First-principles data

monoclinic H3O2 (C2/c) by r²SCAN+rVV10 → average on-site IFC (H) 243 N/m, average on-site IFC (O) 486 N/m